Simulation summary

rVV10 gives ordered FeS₀.₅Se₀.₅ [P4mm] (remark: doubtful) a lattice constant a of 3.661 Å and a lattice constant c of 5.251 Å.